First-principles data

Compound; Case; Theory; Remark; out-of-plane distance between the interfacial atomic planes of layers 1 and 2 from the bottom [Å]; out-of-plane distance between the interfacial atomic planes of layers 2 and 3 from the bottom [Å]; out-of-plane distance between the interfacial atomic planes of layers 3 and 4 from the bottom [Å]; out-of-plane distance between the interfacial atomic planes of layers 4 and 5 from the bottom [Å]
a 5-layer stack of BN in Ab Ca Ab Ca Ac stacking; sites lettered from the bottom, anions in capitals; optB86b-vdW; not checked against measurements; 3.255; 3.247; 3.246; 3.272